Calculated properties

| Formula | Space group | Case | Functional | Remark | Result |
|---|---|---|---|---|---|
| gaseous RuEt(CO)2 | - | name: dicarbonyl(ethyl)ruthenium | ωB97M-V//ωB97X-D3(BJ) | not checked against measurements | vertical ionization energy 8.34 eV; adiabatic ionization energy 6.99 eV; anion vertical detachment energy 1.73 eV |
| bond scission of adsorbed CH2CH(CH)O that gives CHCH(CH)O* and H* on iridium (211) | - | - | harmonic transition-state theory on optB88-vdW//rev-vdW-DF2 | the same calculation in rev-vdW-DF2 missed its lab check on barriers | log10 of the forward rate constant in s⁻¹ (200 °C) 8.7; log10 of the forward rate constant in s⁻¹ (300 °C) 9.5; log10 of the forward rate constant in s⁻¹ (400 °C) 10.1; log10 of the backward rate constant in s⁻¹ (300 °C, per site at unit coverages) 5.3 |
| BH3 adsorbed on the Rh(111) surface with 1.3 preadsorbed acetylacetonate ligands per nm² | - | 1.57 nm² cell, acac: acetylacetonate | RPBE//rev-vdW-DF2 | the same calculation in rev-vdW-DF2 missed its lab check on clean surfaces; the clean surface's cell may differ in width | change in adsorption energy from the clean surface (positive if weaker) 0.06 eV |
| gas-phase reaction MoCl5 + SiF(OSiH3)3 → MoCl4F + SiCl(OSiH3)3 | - | second reactant: a molecular model of a fluoride; surface modeled: silica | PBE0-D3(BJ)//ωB97X-D3(BJ) | not checked against measurements | reaction enthalpy at 298 K 39.0 kJ/mol |
| gas-phase reaction InH3(NCMe) → InH3 + MeCN | - | NCMe: acetonitrile | a collision-limit estimate on CCSD(T)//PBE0-D3(BJ) | not checked against measurements | log10 of an upper bound on the high-pressure rate constant in s⁻¹ (200 °C) 10.1; log10 of an upper bound on the high-pressure rate constant in s⁻¹ (300 °C) 11.1; log10 of an upper bound on the high-pressure rate constant in s⁻¹ (400 °C) 11.8 |
| TaBr3* → TaBr2* + Br* on the N-terminated ε-TaN(10-11) surface | - | - | RPBE//rev-vdW-DF2 | - | activation barrier from the adsorbed reactant 0.18 eV |
| hydroxyl-terminated α-Al2O3(0001), 15.3 bridging OH per nm² | - | reaction O-H* + Ir(acac)3 → O-Ir(acac)2* + Hacac (first ligand exchange), 1.37 nm² simulation cell | HSE06-D3(BJ)//r2SCAN+rVV10 | r2SCAN+rVV10 missed its lab check on barriers; a higher saddle may lie on the way | overall barrier (largest rise from any state to a later one, desorption included) 2.89 eV |
| benzaldehyde adsorbed on bare W(110) | - | molecular adsorption, coverage 0.88 nm⁻² | vdW-DF2 | the same calculation in r2SCAN+rVV10 missed its lab check | adsorption energy (negative if bound) -1.88 eV |
| clean Mo(110) | - | C atom (in C12H11Mo; bonded to H and 2 C, and to Mo of the surface) of reacted Mo(C6H6)2 (split into C12H11Mo (on Mo) and H (on Mo)), adsorption density 0.89 nm⁻² | PBEsol ΔSCF on r2SCAN+rVV10 geometries | its lab check passed, but had no case like this; other products may be lower | core-level C 1s binding energy (from the Fermi level, calibrated to one measured line) 284.18 eV |
| the reaction Si3H8* → SiH3SiH2SiH2* + H* on Si-terminated tetragonal MoSi2(112) | - | - | harmonic transition-state theory on optB88-vdW//rev-vdW-DF2 | the same calculation in rev-vdW-DF2 missed its lab check on barriers | log10 of the forward rate constant in s⁻¹ (200 °C) 8.3; log10 of the forward rate constant in s⁻¹ (300 °C) 8.8; log10 of the forward rate constant in s⁻¹ (400 °C) 9.2; log10 of the backward rate constant in s⁻¹ (300 °C, per site at unit coverages) -0.3; log10 of the reaction probability per collision from the gas (300 °C) -2.3 |
| α-cristobalite SiO2(101) slab bearing 4.9 single silanols (≡Si-OH) per square nanometer of surface | - | band of the Si-O stretch of OH bonded to Hf and Si (mixed with the motion of the slab's own bonds; one mode per cell) at the reacting site before the step O-HfCl3* + H2O → O-HfCl2(OH)* + HCl (earlier: HfCl4 binds at O-H and loses Cl as HCl), slab model with a cell area of 1.6 nm² | r2SCAN+rVV10 | not checked against measurements; less sure, as it couples to atoms that were held | infrared intensity (per cell, field normal to the surface) 36 km/mol |
| amorphous phase of InGaZnO4 (3 K/ps quench) | - | Zn atom (bonded to 4 O; 3.86 Å from the defect) at an O vacancy holding one H (charge +1; as H on metal; the missing O was bonded to 2 Ga and 2 Zn; nearest metals Zn at 1.6 Å, Zn at 2.2 Å, Ga at 2.3 Å, Ga at 2.6 Å and Ga at 3.5 Å) | r²SCAN | not checked against measurements; a learned potential made the glass; without the cell's charged background, about 0.2 eV higher per unit of positive charge; with the core hole its sign may differ | initial-state Zn 1s binding-energy shift (relative to its element's mean in the defect-free film) 0.04 eV; initial-state Zn 1s binding-energy shift (relative to the same atom without the defect) -0.20 eV |
| one added water molecule (whole or as two hydroxyls) in amorphous Ga-Zn oxide (Ga:Zn = 1:5) | - | at a site beside a void where it rests at charge 0 as two hydroxyls, with O bonded to Zn at 1.94 Å, Zn at 2.01 Å, Zn at 2.36 Å, and O bonded to Zn at 2.12 Å, Zn at 2.13 Å, Zn at 2.14 Å | HISS | a learned potential made the glass; not checked against measurements, and a related check on crystals missed; one site in one model | energy as two hydroxyls less that as the whole molecule -0.74 eV |
| Rh1 Sn1 Zr1 | P-62m | DFT-r2SCAN optimised crystal structure | HSE06 + Boltzmann transport with a constant mean free path | not checked against measurements | transverse orbital magnetoresistance Δρ/ρ (averaged over three axes, with field times mean free path at 100 T nm) 0.63 %; transverse orbital magnetoresistance Δρ/ρ (averaged over three axes, with field times mean free path at 1000 T nm) 27 %; longitudinal orbital magnetoresistance Δρ/ρ (averaged over three axes, with field times mean free path at 100 T nm) 0.33 %; longitudinal orbital magnetoresistance Δρ/ρ (averaged over three axes, with field times mean free path at 1000 T nm) 9.5 % |
| wurtzite AlN | - | substitutional B on the Al site complexed with a N interstitial (B(Al)–N(i)), ground-state structure at each charge state q | HSE06 | the spin is unsure; not checked against measurements | transition level above valence band (+1/0) 1.60 eV; pressure coefficient of the transition level's height above the valence band (+1/0) -7 meV/GPa; pressure coefficient of the transition level's depth below the conduction band (+1/0) 51 meV/GPa |
| C on P's site in free-standing monolayer phosphorene | - | - | dielectric-dependent range-separated hybrid r2SCAN | depends on the cell's size; such values missed their lab check | transition level above valence band (+1/0) 0.10 eV; transition level below conduction band (+1/0) 2.05 eV; transition level relative to the vacuum level (+1/0) -5.65 eV |
| gas-phase reaction Zr(NMe2)3(StBu) → Zr(NMe2)3(SH) + Me2C=CH2 | - | - | transition-state theory on PBE0-D3(BJ)//ωB97M-V | not checked against measurements | log10 of the high-pressure rate constant in s⁻¹ (200 °C) -9.9; log10 of the high-pressure rate constant in s⁻¹ (300 °C) -5.6; log10 of the high-pressure rate constant in s⁻¹ (400 °C) -2.7 |
| monocation [Pb(NH3)(OH)(H2O)2]⁺ in water solution | - | seesaw geometry, singlet state | B3LYP-D4/C-PCM with 12 explicit outer waters | - | mean bond length from Pb to ammonia 2.484 Å; mean bond length from Pb to hydroxide 2.274 Å; mean bond length from Pb to water 2.646 Å; number of hydrogen bonds donated to the outer waters 5; number of hydrogen bonds accepted from the outer waters 4 |
| interstitial H in amorphous Ga2O3 | - | 180-atom sample no. 6 | HSE06 (relaxed in HSE06) | a learned potential made the glass; the activation energy is too high, to judge by measurements | long-range migration barrier from the deepest site (charge +1) 1.66 eV |
| wz-AlN:Zn,Si with 8.33% Zn and 8.33% Si as percentages of all cation sites | - | (0001) film, ε_xx = ε_yy = -3%, single SQS cell (Al40Zn4Si4N48) | r²SCAN | the same calculation in r2SCAN+rVV10 missed its lab check | optical permittivity perpendicular to c 4.25; optical permittivity along c 4.55 |
| polar o-HfO2 with 3.12% of the cations replaced by Mg and 1.56% of the O sites left vacant as compensation | - | one Hf31MgO63 quasi-random supercell as a single-domain (111) film, equibiaxial strain of +1%, Voigt axes set with 1 on the long axis and 3 on the polarization vector counted from the fluorite structure | LDA | not checked against measurements | elastic constant C11 378 GPa; elastic constant C22 396 GPa; elastic constant C33 395 GPa; elastic constant C23 131 GPa; elastic constant C13 117 GPa; elastic constant C12 146 GPa |
| silicon (100) surface in the 2×1 reconstruction with one hydrogen atom bonded to each dimer atom | - | surface Si atom (bonded to H and 2 Si, and to Ga of the adsorbate; 0.1 Å above the adsorbate-free surface's top heavy atom) beside reacted GaCl3 (inserted into a surface Si-Si bond), adsorption density 0.85 nm⁻² | PBEsol ΔSCF on r2SCAN+rVV10 geometries | its lab check passed, but had no case like this; other products may be lower | core-level Si 2p3/2 binding energy (from the vacuum level of the adsorbate-free surface, calibrated to one measured line) 104.11 eV; core-level Si 2p3/2 binding-energy shift (relative to the substrate's own line) 0.12 eV |
| gas-phase reaction RhCp(CO)(PMe3) → RhCp(PMe3) + CO | - | - | r2SCAN-D4//PBE0-D3(BJ) | not checked against measurements; a ground state's spin is unsure | bond dissociation enthalpy at 298 K 276.6 kJ/mol |
| V_O with 2 added F near the a-HfO2/a-In3GaZn2O8 interface | - | distance from interface 2 into the amorphous HfO2: 0.0 Å | HSE06 | one site in one model; includes a wider rearrangement of the stack; a lower structure may be missing; not checked against measurements | binding energy (positive if bound) relative to 2 separate atoms of interstitial F 5.7 Å into the amorphous HfO2 (Fermi level at the VBM of amorphous In3GaZn2O8) -2.21 eV; binding energy (positive if bound) relative to 2 separate atoms of interstitial F 5.7 Å into the amorphous HfO2 (Fermi level at mid-gap of amorphous In3GaZn2O8) 1.04 eV; binding energy (positive if bound) relative to 2 separate atoms of interstitial F 5.7 Å into the amorphous HfO2 (Fermi level at the CBM of amorphous In3GaZn2O8) 1.21 eV |